{"compound": "Sr12Al14O33", "space_group": "I-4", "method": "HSE06", "computed band gap [eV]": 2.84}
{"compound": "SrPtO3", "space_group": "Pm-3m", "method": "r2SCAN", "computed band gap [eV]": 0.00}
{"compound": "CaAu4Al2", "space_group": "I4/mmm", "method": "r2SCAN", "computed band gap [eV]": 0.00}
{"compound": "strontium scandate", "space_group": "Fd-3m", "method": "DD-r²SCANH with spin-orbit coupling", "computed band gap [eV]": 6.53}